| compound | symmetry | case | method | longest Si bond length in the first coordination shell [angstrom] | relative volume change [%] |
|---|---|---|---|---|---|
| Si2 Ta2 Ti1 Zr1 | Amm2, No. 38 | at a pressure of 9 GPa | DFT (r2SCAN) | 2.911 | -5.256 |